We ran DFT (r2SCAN) on the (101) surface of HfZrC (C2/m) and found that its surface energy is 1.9 J/m2.